Calculated properties

1. SiC adsorbed on CoAl(110) exposing both Al and Co atoms: rev-vdW-DF2 net adsorbate charge (Bader partitioning of the electron density) -1.09 e, adsorption-induced work function shift Δφ for a surface area of 0.91 nm² per adsorbate 0.03 eV, highest adsorbate normal-mode frequency (harmonic approximation) 806 cm⁻¹
2. titanium silicide TiSi in Pnma, anti-site disordering, S_LRO = 0.90, versus 1 for the ordered crystal and 0 for random site occupancy: PBEsol shortest Si–Si distance 2.27 angstrom, minimum Si–Ti nearest-neighbor distance 2.40 angstrom, shortest Ti–Ti distance 2.42 angstrom
3. isolated Sc atom on a suspended pristine 1H-MoTe2 monolayer: RPBE on r²SCAN+rVV10 geometries (remark: the same calculation in r2SCAN+rVV10 missed its lab check) E_ads at the most favorable site, referenced to the isolated atom, positive for binding 2.73 eV, saddle-point energy for passing through, measured from the free-atom limit -0.44 eV
4. CuAu-type In0.5Ga0.5As, zinc-for-gallium substitution, In and Ga in alternate (001) planes (the real alloy is mostly random), charge -1, atom: In with 4 As at 2.60 to 2.64 Å, 4.1 Å from the defect: HSE06 ΔSCF on r²SCAN geometries (remark: such values missed their lab check, which had only other elements; one k-point can split like atoms by about 0.3 eV) In 3d core-level shift (CLS) referenced to the ideal bulk crystal -0.26 eV
5. LaZn4 in Cmcm, r2SCAN structure, axes c < a < b: r²SCAN + SOC product of bulk resistivity and electron mean free path for current along a, with constant mean free path 19.6 ×10⁻¹⁶ Ω m², ρ₀λ product along b (constant mean free path approximation) 19.0 ×10⁻¹⁶ Ω m², resistivity–mean free path product for transport along c, constant-λ approximation 14.1 ×10⁻¹⁶ Ω m², product of bulk resistivity and electron mean free path ρ0λ (constant λ, conductivity averaged over directions) 17.2 ×10⁻¹⁶ Ω m²
6. ferroelectric LiNbO3 in R3c, molybdenum-for-lithium substitution: r²SCAN with HSE06 band edges (remark: less sure for a partly filled d or f shell; a charge may not be stable; the host's gap is unsure) (3+/2+) level relative to the valence band maximum 3.21 eV, (3+/2+) level's depth below the conduction band minimum 1.82 eV
7. graphite(0001), one impact of a neutral 5 eV Ar atom, incident at 60° from the normal, on a line that passes 1.80 Å from C at the top and 0.95 Å from C at the top, slab at 0 K: r²SCAN molecular dynamics (remark: one trajectory, not a mean) peak depth of the impinging Ar relative to the slab's highest atom (negative on the vacuum side) -2.26 angstrom, projectile–C distance of closest approach 2.52 angstrom
8. nickel silicide NiSi in Pnma, suspended (001)-oriented film, 3.06 nm in thickness,, 44-atomic-layer slab, Si-terminated on both sides, unrelaxed spacing of 0.59 Å to the subsurface Ni layer: RPBE on rescaled r²SCAN geometries (remark: a slightly lower magnetic state may exist) DOS at EF 0.351 states/(eV atom)
9. zinc-blende InAs in F-43m, silicon interstitial defect, Δμi = 0 for all elements, relative to the elemental phases: HSE06 (remark: a lower state may be missing; not checked against measurements) defect formation energy at mid-gap 2.24 eV, favoured charge state with the Fermi energy at the middle of the band gap 2 e, ΔEf(q = +2) with the Fermi energy at the VBM 1.82 eV
10. InGaZnO4 quenched into the amorphous state at 3 K ps⁻¹, O atom (bonded to 1 In and 2 Ga; 3.12 Å from the defect) at an O vacancy (charge 0; the missing O was bonded to 1 In and 2 Ga; nearest metals Ga at 1.7 Å, In at 1.9 Å, Ga at 2.4 Å, In at 3.3 Å and Ga at 3.4 Å): r²SCAN (remark: not checked against measurements; a learned potential made the glass; with the core hole its sign may differ) initial-state O 1s core-level shift (CLS) from the mean O binding energy in the defect-free film 0.14 eV, initial-state O 1s core-level binding energy shift relative to the same atom in the defect-free structure -0.16 eV
11. ZnMe2 adsorbed on α-cristobalite SiO2(101) with 2.4 OSiMe3 and 2.4 OH per nm², coverage 0.61 × 10¹⁴ cm⁻², molecular state: r²SCAN+rVV10 (remark: distant slab atoms move, so it may depend on the cell's size; one of several forms of this termination) Bader net charge on the adsorbed molecule or its fragments 0.03 e, ΔE_vac on adsorption 0.13 eV
12. ordered Hf0.5Zr0.5O2 in Pc, complex of a fluorine-for-oxygen substitution and an oxygen vacancy, polar orthorhombic phase, Hf and Zr in alternate (001) planes, charge 0, spin 1/2, on the O site with 2 Hf and 1 Zr at a mean 2.11 Å and the O site with 2 Hf and 2 Zr at a mean 2.19 Å, about C1 symmetry, nucleus: Zr with 7 O at 2.03 to 2.30 Å, 3.56 Å from the atom with the most spin: r²SCAN on HSE06 geometries site spin magnetisation (Voronoi-cell integration) 0.006 electrons
13. an O vacancy holding one H in amorphous Ga-Zn oxide (Ga:Zn = 1:1), charge 0, with H bonded to Ga at 1.60 Å, Ga at 2.02 Å, and 2.60 Å from the nearest O: r²SCAN (remark: a learned potential made the glass) net Bader charge of H -0.45 e
14. lutetium aluminum boride LuAlB4 in Cmmm, after r2SCAN structural relaxation, unit cell with c < a < b: LAK + Boltzmann transport with a constant mean free path (remark: the same calculation in r2SCAN missed its lab check; so anisotropic that a polycrystal's value can lie far from the mean) apparent carrier concentration from the magnitude of the mean Hall coefficient at 295 K 3.52 ×10²² cm⁻³, Hall mobility per nanometre of carrier mean free path (T = 295 K) 0.818 cm² V⁻¹ s⁻¹
15. O on an outer site of S in free-standing monolayer TiS3: HSE06 (remark: not checked against measurements) E_f(q=0), references O2 gas and α-S -1.11 eV
16. Si(001)-(2×1):H, reaction H* + H* → H2(g) (recombinative desorption) with one atom from each of two neighbouring top atoms that aren't dimerised (SiH-H and SiH-H), 2.36 nm² slab cell: transition-state theory on HSE06-D3(BJ)//r²SCAN+rVV10 (remark: r2SCAN+rVV10 missed its lab check on barriers; a lower path may exist) log k (base 10, s⁻¹), 400 °C -6.0, log k (base 10, s⁻¹), 600 °C -1.5, log k (base 10, s⁻¹), 800 °C 1.3, log k (base 10, s⁻¹), 1000 °C 3.2